Simulation summary

HSE predicts that YAu2Al2(100) surface (I4/mmm) (d_slab = 8.2 Å) has a vacuum work function of 4.18 eV.
HSE gives a (11-20) thin film of Ba5Sr2 (roughly 10 Å in thickness, a {110} face of the cubic parent, outermost barium substituted with calcium) a vacuum work function of 2.58 eV.